Computed values

2H-SiC (P6_3mc, no. 186) by DFT (PBE) (remark: doubtful: it includes the strain energy of another functional's geometry) → energy per atom referenced to the R3m structure 3.45 meV atom⁻¹